Computed values

At the r²SCAN level, RhMgY2O6 (space group R3, #146) shows a calculated least direct gap of 0.16 eV.

At the r²SCAN level, Cu2PtNi6 (space group C2/m, #12) shows a formation energy of 0.0 eV per atom.

At the r²SCAN+rVV10 level, NiLa4Te3 (space group Cmmm, #65) shows a calculated band gap with spin-orbit coupling of 0.00 eV.

According to r²SCAN, K2AsOF5 (space group I4mm, #107) has a field gradient Vzz (K) of -1.85 ×10²¹ V/m², a field gradient's asymmetry (K) of 0.06, a quadrupole coupling size (K) of 2.70 MHz, a highest NQR line (K) of 1.35 MHz, a field gradient Vzz (As) of -15.0 ×10²¹ V/m² and a field gradient's asymmetry (As) of 0.00.

According to r²SCAN+U, Co2La3CaO8 (space group Cm, #8) has a hole mass (along c) of 0.25 m_e and a hole mass (along b) of 2.6 m_e.

At the r²SCAN level, Co4MgP2 (space group P42/mnm, #136) shows a colour CIELAB (L*) of 80, a colour CIELAB (a*) of 1, a colour CIELAB (b*) of 4 and a colour CIELAB (C*) of 4.

According to r²SCAN+U, MnLiP2O7 (space group C2, #5) has a nearest neighbours (P–O) of 1.50 Å, a nearest neighbours (Mn–O) of 1.89 Å and a nearest neighbours (Li–O) of 1.98 Å.

According to r²SCAN, AlNbCu2 (space group P4/mmm, #123) has an elastic constant (C11) of 194 GPa, an elastic constant (C12) of 149 GPa, an elastic constant (C13) of 141 GPa, an elastic constant (C33) of 195 GPa, an elastic constant (C44) of 122 GPa and an elastic constant (C66) of 77.5 GPa.

At the r²SCAN level, AlIr2Mg (space group Fm-3m, #225) shows a wavelength (dip in reflectance) of 670 nm and a reflectance (dip in reflectance) of 36 %.

According to r²SCAN+rVV10, Rb6MoP4 (space group P63mc) has an electron density of states mass of 3.0 m_e, an effective density of conduction states at 300 K of 1.3e+20 per cm³, a distance to the next conduction band of 0.28 eV, a hole mass of 1.9 m_e, a hole density of states mass of 1.8 m_e and an effective density of valence states at 300 K of 6.3e+19 per cm³.

According to r²SCAN shifted to the HSE06 gap + SOC, PbBaI4 (space group C2/m, #12) has a refractive index at long wavelengths of 2.18, an electronic permittivity of 4.77, a refractive index at 589 nm of 2.36, a birefringence at long wavelengths of 0.087, a birefringence at 589 nm of 0.132 and a Abbe number of 7.5.

At the r²SCAN level, SnIn6Sr2 (space group P-3m1, #164) shows a shear modulus of 15.0 GPa, a Young's modulus of 40.2 GPa, a Poisson ratio of 0.34, a density of 6.31 g/cm³, a hydrostatic bulk modulus of 41.1 GPa and a universal anisotropy index of 0.42.